Calculated properties

compound, space group, method, calculated energy gap [eV], experimental value
rock-salt SrO, Fm-3m, LDA, 3.09, band gap = 5.7 eV
ZrO2, P42/nmc, GW (G0W0 from PBE), 5.54, band gap = 5.8 eV (tetragonal)
TiSiC2, "R3m, no. 160", r2SCAN, 1.53, -
PbFCl-type PbFI, -, PBEsol, 1.82, -